Computed values

Q: What does optB86b-vdW give for CaYSe4 in P4mm?
A: The formation energy per atom is -1.49 eV per atom.